| formula | symmetry | case | functional | remark | result |
|---|---|---|---|---|---|
| near-interface Ga dangling bond (N3 backbonds) + SH, Si3N4 on polar GaN | - | 0.6 Å from the Si3N4/Ga-face GaN(0001) interface (interface 1), on the GaN side | HSE06 | one site in one model; a metastable level; the glass itself may hold the carrier; a lower structure may be missing; a nearby site is lower; a lower state of another sort isn't counted; this method missed its lab check | ε(+1/0) − E_VBM, GaN 0.82 eV |
| reactant-complex minimum on the gas-phase potential energy surface for the oxidative addition Rh(CH2CHCH2)(CO) + SiHCl3 → RhH(CH2CHCH2)(SiCl3)(CO) | - | spin multiplicity 1 | ωB97X-D3(BJ) | - | entropy relative to the separated reactants at 298 K and 1 bar -178.4 J/(mol K); rhodium–chlorine interatomic distance for the additional bond joining the reactants 2.34 angstrom; Mayer bond order of the additional Rh–Cl bond between the two reactants 0.75; q_Hirshfeld (first reactant fragment) 0.35 e |
| bare MgO(100) | - | surface O atom (bonded to 5 Mg, and to Si of the adsorbate; 0.1 Å above the adsorbate-free surface's top heavy atom) beside intact adsorbed SiH2(NEt2)2, coverage 0.57 per nm² | HSE06 ΔSCF on r2SCAN+rVV10 geometries | its lab check passed, but had no case like this | O 1s binding energy (referenced to the vacuum level of the adsorbate-free surface, calibrated to one measured line) 535.02 eV; O 1s CLS relative to the substrate component 1.33 eV |
| W substituting for Ni at the Σ5 (310)[001] symmetric tilt grain boundary in fluorite NiSi2 | - | replacing Ni at the most open boundary site, coverage of one solute atom per 0.92 nm² | r2SCAN | not checked against measurements | segregation energy relative to a substitutional site in bulk NiSi2 (negative = favorable segregation) -0.29 eV |
| gaseous PH2(NMe2) | - | name: (dimethylamino)phosphine | binary-encounter-Bethe (BEB) theory on G0W0 levels//ωB97X-D3(BJ) | not checked against measurements | 70 eV total electron ionisation (EI) cross-section 12.9 Å²; 100 eV total electron ionisation (EI) cross-section 12.4 Å²; 200 eV total electron ionisation (EI) cross-section 9.63 Å²; 500 eV total electron ionisation (EI) cross-section 5.54 Å²; 1000 eV total electron ionisation (EI) cross-section 3.33 Å² |
| substitutional yttrium at the Hf site in the 180° polarization domain wall lying on (010) in Pca2_1 HfO2 | - | tetragonal-preserving, in-register wall, -2% biaxial strain normal to the polar direction, q=-1, defect at (0, 0, 0) in non-polar parent coordinates, wall area per defect 52 Å² | r2SCAN+rVV10 | - | shortest Y bond length at the most stable site at the domain wall 2.18 angstrom; Y Bader charge at the energetically favoured wall site 2.25 e; distance from Y to its nearest bonded neighbor in the preferred domain 2.13 angstrom; Bader charge on Y in the energetically favoured domain 2.24 e |
| aqueous-phase Hf–O bond breaking by HCl in the Hf(OH)3-OTi(OH)3 cluster modelling doped or mixed-composition HfO2 | - | via initial addition of the incoming ligand to the metal, 1 M etchant as a preformed complex, 3 added explicit waters | r2SCAN-D4/SMD//B3LYP-D4 | this method missed its lab check; includes the metal's uptake of water; the metal may hold too few waters; forms with a further bridge, which can be much lower, were left out | first transition-state free energy referenced to the reactants at infinite separation (hafnium–chlorine bond formation, 25 °C) -32.4 kJ mol⁻¹; relative Gibbs energy of intermediate 1 (bond intact, new group other than H2O on the metal center, 25 °C, separated reactants = 0) -62.2 kJ mol⁻¹; TS2 free energy vs. free reactants (2 H transfers, 25 °C) -24.8 kJ mol⁻¹; ΔG of the second intermediate vs. separated reactants (bond intact, new ligand other than H2O on the metal, 25 °C) -31.6 kJ mol⁻¹; Gibbs free energy change from the isolated reactants to transition state 3 (hafnium–oxygen bond scission) at 25 °C -17.1 kJ mol⁻¹ |
| gaseous SbCl2(OMe) | - | name: dichloro(methoxo)antimony | binary-encounter-Bethe (BEB) theory on Hartree-Fock orbitals with an ωB97M-V threshold | this method missed its lab check | total electron-impact ionization cross section at the peak 13.9 Å² |
| tetragonal (P42/nmc) ZrO2 with Sr on 6.25% of the cation sites and compensating vacancies on 3.12% of the O sites | - | clamped to the polar phase's (001) plane at 0% biaxial strain, in its own lowest orientation, one quasi-random Zr30Sr2O62 cell | LDA | the same calculation in r2SCAN+rVV10 missed its lab check; the tetragonal cell is distorted, and is tetragonal only on average | energy relative to the polar o-phase (Pca2_1) film -13.9 meV per formula unit |
| amorphous InGaO_x (In/Ga = 3/1) | - | O atom (bonded to 4 In; 2.73 Å from the defect) at an O vacancy (charge 0; the missing O was bonded to 3 In and 1 Ga; nearest metals In at 1.8 Å, In at 2.0 Å, Ga at 2.1 Å, In at 2.7 Å and Ga at 3.7 Å) | HSE06 on r2SCAN geometries | such values missed their lab check; a learned potential made the glass; it may ionize in a larger cell | oxygen-17 quadrupolar coupling C_Q 7.16 MHz |
| a-InGaZnO (In:Ga:Zn = 1:1:2) | - | In atom (bonded to 6 O; 3.82 Å from the defect) at an O vacancy (charge +2; the missing O was bonded to 1 In and 2 Ga; nearest metals Ga at 1.8 Å, In at 2.4 Å, Ga at 2.7 Å, Ga at 3.2 Å and In at 3.6 Å) | r2SCAN | not checked against measurements; a learned potential made the glass; without the cell's charged background, about 0.2 eV higher per unit of positive charge; with the core hole its sign may differ | ΔEB(In 1s, initial state) with respect to the pristine-film In average 0.12 eV; In 1s binding energy shift in the initial-state approximation, relative to the same atom without the defect 0.30 eV |
| C49-TiSi2(021), Si termination, with O in a subsurface interstitial site | - | axes a < c < b, the most weakly bound atom of an adsorbed layer of 9.8 O atoms/nm² (8 per cell), with the others left on the surface, most stable site up to 2.37 Å deep | rev-vdW-DF2 | the real surface would probably be partly covered by its own adatoms; the layer reconstructs the surface, and other reconstructions may be lower; a whole plane shifted sideways, so it may depend on the slab's size; metastable, as a structure with another adatom moved lies over 1 eV lower | h_O above the clean-surface top atomic plane -0.69 angstrom; shortest O–Si distance 1.71 angstrom; shortest O–Ti distance 2.10 angstrom; distance between O and its nearest O neighbour in the adsorbed layer 2.52 angstrom; QTAIM charge of O -1.62 e |
| PH3 adsorbed on GaN(0001) with 3/4 of the surface Ga atoms capped by H | - | not dissociated, surface concentration 0.95E14 cm-2 | RPBE-D3//r2SCAN+rVV10 | not checked against measurements; the slab has an unscreened polarization field | binding energy to the surface (negative if bound) -1.16 eV |
| α-Al2O3 | R-3c | Ga on Al's site next to interstitial O, charge +1, spin 1/2, about C1 symmetry, nucleus: O with 1 O at 1.32 Å and 2 Al at 1.88 to 2.03 Å, 1.32 Å from the atom with the most spin | HSE06 | - | principal component of A(¹⁷O) with the smallest absolute value 25.1 MHz; ¹⁷O A-tensor eigenvalue of intermediate magnitude 28.2 MHz; ¹⁷O HFC principal value Aii (greatest in magnitude) -131 MHz; core contribution to the ¹⁷O Fermi contact term 41.4 MHz |
| amorphous Ga-Zn oxide (Ga:Zn = 5:1) | - | Zn atom (neighbours O at 1.97, 1.98, 2.12 and 2.17 Å; H at 1.72 Å; nearest metal Ga at 2.69 Å; 1.72 Å from the defect) at an O vacancy holding one H (charge -1; as H on metal; the missing O was bonded to 2 Ga and 1 Zn; nearest metals Ga at 1.6 Å, Ga at 1.6 Å, Zn at 2.3 Å, Ga at 2.9 Å and Ga at 3.1 Å) | LAK ΔSCF on r2SCAN geometries | not checked against measurements; a learned potential made the glass; metals trap two of the electrons; without the cell's charged background, about 0.2 eV higher per unit of positive charge | EB(Zn 2p) − ⟨EB(Zn 2p, defect-free film)⟩ 0.16 eV |
| amorphous Ga-Zn oxide (Ga:Zn = 1:5) | - | O atom (neighbours Ga at 1.90 Å (which has 4 O), Ga at 2.02 Å (5 O), Zn at 2.06 Å (4 O), Zn at 2.12 Å (4 O); 3.36 Å from the defect) at an O vacancy (charge +2; the missing O was bonded to 1 Ga and 2 Zn; nearest metals Zn at 1.8 Å, Zn at 1.8 Å, Ga at 2.9 Å, Zn at 3.1 Å and Zn at 3.5 Å) | HSE06 ΔSCF on r2SCAN geometries | not checked against measurements; a learned potential made the glass; without the cell's charged background, about 0.2 eV higher per unit of positive charge | EB(O 1s) − ⟨EB(O 1s, defect-free film)⟩ 0.54 eV |
| bare (110)-oriented W | - | band of the skeletal bend at C bonded to two C, N and two W (mixed with the skeletal bend at CH bonded to two C and two W; skeletal bend at CH bonded to two C and W; the highest in wavenumber of 3 such; one mode per cell) at the reacting site after the step aniline → NHPh* + H* (aniline dissociates at a bond to H), 1.1 nm² per periodic cell | rev-vdW-DF2 | not checked against measurements; the product may have lower forms | surface-normal component of the infrared intensity per cell 0.1 km/mol |
| Sb at an W site in a-Ta40W35Si25 | - | site average | PBEsol on r2SCAN geometries | not checked against measurements; a learned potential made the glass; only 1 site gave a value; sites were chosen for an easy hop of the host's atom | binding energy with an adjacent tungsten vacancy, positive when binding is favorable 0.27 eV |
| Cu | Fm-3m | solute element Co at the (111)-oriented free surface, surface: unreconstructed (557), step type: A, terrace width: 12.4 Å, step length per Co: 7.6 Å, substitution site: mid-terrace Cu (top layer) | PBEsol | converged only to about 0.04 eV | work function change relative to the clean surface 0.06 eV |
| bare monoclinic HfO2(-111) | - | gain peak (mostly the antisymmetric deformation of CH3 bonded to Si) in the infrared difference spectrum (after less before, reacting groups only, field normal to the surface, 20 cm-1 line width) of the step SiMe2(NMe2)2 → SiMe2(NMe2)* + NMe2*, 1.3 nm² cell | r2SCAN+rVV10 | not checked against measurements; the product may have lower forms | infrared intensity per cell of a single line as high as the gain peak 3.2 km/mol |
| surface reaction NH3* + I* → NH2* + HI* on NiSi(010) (setting b < a < c) with a mixed Ni/Si surface termination | - | - | r2SCAN+rVV10//rev-vdW-DF2 | not checked against measurements | energy change of the surface reaction, each species adsorbed on its own 1.46 eV |
| wurtzite Al0.67Sc0.33N(0001) capacitor with short-circuited Pt(111) electrodes | - | 8 cation planes thick, ordered alloy with zigzag chains of the rarer cation, fcc Pt strained to fit the film, abrupt single-domain model, with Sc in place of all the outermost cations at its top interface, polarized toward the top interface | PBEsol on r2SCAN+rVV10 geometries | not checked against measurements; a band edge may be pinned at the Fermi level | change in electron barrier height at the top interface relative to the stoichiometric interface 0.77 eV |
| reaction H2* → 2 H* on Co/Si-terminated CoSi(100) precovered with 8.5 Cl per nm² | - | slab cell with a surface area of 1.17 nm² | RPBE//rev-vdW-DF2 | the surface itself rearranges | reverse Ea relative to isolated adsorbed products 0.33 eV; ETS(covered) − ETS(clean), both relative to the gas phase 0.39 eV |
| normal-density amorphous SiO2 generated by bond switching | - | one NO molecule | transition-state theory on r2SCAN+rVV10 | not checked against measurements; the glass is a bond-switching model; the search can miss sites where the gas takes an electron or reacts; uncertain by an order of magnitude or more; a real film may be far more permeable; in some cells one of the path's saddles is unconfirmed, so the barrier may be too low | dilute-gas permeability at 25 °C (log10 of the value in mol/(m s Pa), median of 5 cells) -22.8; dilute-gas permeability at 200 °C (log10 of the value in mol/(m s Pa), median of 5 cells) -20.1; dilute-gas permeability at 400 °C (log10 of the value in mol/(m s Pa), median of 5 cells) -18.7; dilute-gas permeability at 900 °C (log10 of the value in mol/(m s Pa), median of 5 cells) -17.1 |